Simulation summary

| Formula | Symmetry | Case | Theory | PBEsol band gap [eV] |
|---|---|---|---|---|
| AuRh2Y2 | No. 65 | compare: elements | GGA-PBEsol | 0.00 |